When a Sn_V center in D022 VPt3 (space group I4/mmm) (substitution level 1/9) is calculated with SevenNet-l3i5 (machine-learned potential), the substitution energy is 0.44 eV. When a Ni_Co center in CsCl-type cobalt monoaluminide (substitution level 1/16) is calculated with PBEsol, the substitution energy is 0.08 eV. We ran TM on a Na_Ir center in Ca5Ir3O12 (space group P-62m) (substitution level 1/6) (remark: doubtful: it includes the strain energy of another functional's geometry) and found that its substitution energy is 1.33 eV. When an In_Pt center (site 1 of 2) in SnPt3Se8 (space group P-3m1) (substitution level 1/9) is calculated with HSE06+D3(BJ), the substitution energy is 0.06 eV. When a Na_Cd center in Cu2CdGeS3Se (space group Cm) (substitution level 1/4) is calculated with r2SCAN, the substitution energy is -0.45 eV. When a Hg_Al center (next to 9 Al and 3 Pt) in PtCu3Al3 (space group R3m) (substitution level 1/12) is calculated with PET-MAD-S 1.6 (machine-learned potential), the substitution energy is 1.52 eV. When an Ag_Fe center in hcp elemental iron (substitution level 1/36) is calculated with PBEsol (remark: doubtful: it relaxed to a cell whose proportions differ from the given one's by over 8%), the substitution energy is 2.54 eV. When a Cu_Mg center in MgIn8 (space group I4/mmm) (substitution level 1/4) is calculated with r2SCAN (remark: doubtful), the substitution energy is 0.96 eV. When an Al_Pb center in Pb2CdS2Se (space group I4/mmm) (substitution level 1/10) is calculated with HSE06, the substitution energy is -0.12 eV. We ran r2SCAN+D3(BJ)-ATM on a Rh_Al center in delafossite copper aluminum dioxide (space group R-3m) (substitution level 1/7) and found that its substitution energy is 6.04 eV. We ran r2SCAN on P substituting for N (site 3 of 5) in Ga7AlN5As3 (space group P1) (1 in 10) and found that its substitution energy is 0.08 eV. We ran r2SCAN+SOC on Cd substituting for Ga (site 3 of 3) in Ga3AlAs4 (space group P21) (1 in 12) (remark: doubtful: it includes the strain energy of another functional's geometry) and found that its substitution energy is 0.75 eV.